{"formula": "SnSiO4", "sg": "I41/amd", "case": "(110) surface, 7.0 Å film", "xc": "rigid-ion Morse (force field)", "surface energy [J m-2]": 2.15}
{"formula": "Co3Fe (100)", "sg": "P2/m", "case": "slab thickness = 8.4 Å", "xc": "DFT-PBEsol", "magnetic moment [Bohr magnetons per atom]": 1.92}
{"formula": "IrCo6", "sg": "R-3", "case": "(10-11) surface, 4.2 Å film", "xc": "DFT-PBEsol", "density of states within about 0.2 eV of the Fermi energy [states/eV per atom]": 1.393, "spin polarization near the Fermi level [%]": -49.18, "largest local magnetic moment (spin contribution) [Bohr magnetons]": 1.934}
{"formula": "zinc blende gallium arsenide (110)", "case": "slab thickness = 8.1 Å", "xc": "DFT (LDA)", "electron affinity χ [eV]": 4.27, "observed": "electron affinity 4.07 eV (single crystal, (110) face, photoelectric threshold minus gap)"}
{"formula": "D024 Pd3Hf (0001)", "case": "slab thickness = 20.9 Å", "xc": "DFT (r2SCAN)", "density of states within about 0.2 eV of the Fermi energy [states/eV per atom]": 0.139}
{"formula": "Mg7Li", "sg": "P-6m2", "case": "cadmium atom occupying a magnesium lattice site (site 3 of 3), biaxial ε∥ = +0.5% on (0001), doping level 1/21", "xc": "SevenNet-0 (machine-learned potential)", "substitution energy [eV]": -0.28}
{"formula": "Na2HgO2", "sg": "I4/mmm", "case": "Cd substituting for Na, 1 in 10", "xc": "DFT-PBE", "calculated maximum gap around the Fermi energy [eV]": 1.118, "calculated ε(lowest unoccupied) − ε(highest occupied) [eV]": 0.000}
{"formula": "Si2CGe (100)", "sg": "Pmn2_1", "case": "slab thickness = 6.9 Å", "xc": "WC", "remark": "doubtful: it includes the strain energy of another functional's geometry", "surface energy [J m-2]": 1.30}
{"formula": "lithium chloride", "sg": "Immm", "case": "selenium atom occupying a chlorine lattice site, biaxial ε∥ = +1.6% on (110), doping level 1/16", "xc": "DFT-PBEsol", "total magnetization of the cell [Bohr magnetons]": 1, "largest local magnetic moment (spin contribution) [Bohr magnetons]": 0.463}
{"formula": "Ga6MnLa2", "sg": "Fm-3m", "xc": "DFT (LDA)", "calculated bandgap energy [eV]": 0.00}
{"formula": "hexagonal close-packed aluminum", "case": "substitutional manganese, 1/48 substitution", "xc": "DFT-PBEsol", "density of states within about 0.4 eV of the Fermi energy [states/eV per atom]": 0.422, "spin polarization near the Fermi level [%]": -3.94, "total magnetization of the cell [Bohr magnetons]": 2.399, "largest local magnetic moment (spin contribution) [Bohr magnetons]": 2.438}
{"formula": "Pb2SnSiGe4", "sg": "I-4", "xc": "DFT-PBEsol", "heat of formation [eV/atom]": 0.17}
{"formula": "AuAgSSe", "sg": "R3m", "xc": "PW91", "density of states within about 0.2 eV of the Fermi energy [states/eV per atom]": 0.779, "average electron speed at the Fermi level [10⁵ m/s]": 4.843}
{"formula": "AlSc3N4 (010)", "sg": "C2/m", "case": "slab thickness = 7.7 Å", "xc": "HSEsol", "calculated lowest direct band-gap energy E_dir [eV]": 1.605}
{"formula": "Cd6Te2S3Se", "sg": "Cm", "xc": "DFT-PBEsol", "cell volume per atom [Å^3/atom]": 28.3}
{"formula": "W2S3Se", "sg": "Pmn2_1", "case": "neutral sulfur vacancy (site 2 of 3), simulation box of 24 atoms", "xc": "HSE06@PBE", "calculated maximum gap around the Fermi energy [eV]": 0.802, "calculated ε(lowest unoccupied) − ε(highest occupied) [eV]": 0.802}
{"formula": "2H-tungsten diselenide", "xc": "rev-vdW-DF2", "mean nearest-neighbor separation [Å]": 2.544, "cell parameter a [Å]": 3.302, "unit cell dimension c [Å]": 13.11, "average distance d_avg from Se to the 3 nearest atoms [Å]": 2.544, "observed": "a = 3.3 Å"}
{"formula": "MoWTe4", "sg": "Pm", "xc": "DFT (LDA)", "remark": "doubtful: the k-mesh, or the interpolation on it, may be too coarse", "density of states within about 0.4 eV of the Fermi energy [states/eV per atom]": 0.343}
{"formula": "Al5Mg2", "sg": "I4/mmm", "case": "mercury atom occupying a magnesium lattice site, 1/10 substitution", "xc": "DFT-PBEsol", "cell parameter a [Å]": 2.903, "unit cell dimension c [Å]": 29.37, "average distance from the dopant site to its 12 nearest neighbors [Å]": 2.971, "lattice volume change on a per-atom basis [%]": 0.045}
{"formula": "rock-salt SrTe", "sg": "Fm-3m", "xc": "DFT (r2SCAN)", "cell volume per atom [Å^3/atom]": 37.7}
{"formula": "Cd3S2Se", "sg": "P3m1", "case": "neutral neon interstitial defect, vs. pure elements, 54 atoms/cell", "xc": "r²SCAN+D3(BJ)", "remark": "doubtful: it includes the strain energy of another functional's geometry", "E_f [eV]": 0.76}
{"formula": "ZnMg7O8", "sg": "C2/m", "case": "neutral oxygen vacancy (site 1 of 4), vs. pure elements, 32 atoms/cell", "xc": "DFT-PBE", "E_f [eV]": 6.67}
{"formula": "InAlSb2", "sg": "P3m1", "case": "(11-20) surface, 8.9 Å film", "xc": "rSCAN", "IP [eV]": 5.18}
{"formula": "Hg2PBr (11-20)", "sg": "R3m", "case": "slab thickness = 6.5 Å", "xc": "PET-OMat-S (machine-learned potential)", "surface energy [J m-2]": 0.04}